First-principles data

rev-vdW-DF2 predicts that monolayer WSe2 on a polar monolayer of α-In2Se3-type In2S3 (2×2 on √3×√3 cells, rotated by 30°, the polar layer strained to fit, the polar layer's dipole away from WSe2, which lies on its sixfold side) (remark: not checked against measurements; rough, as the gap is nearly or fully closed) has an EV − E_vac for WSe2 (E_vac taken beneath the polar layer) of -4.359 eV, a conduction band offset ΔEc (WSe2 minus polar layer) of 1.633 eV and a conduction band minimum of WSe2 relative to the vacuum level below the polar layer of -2.731 eV.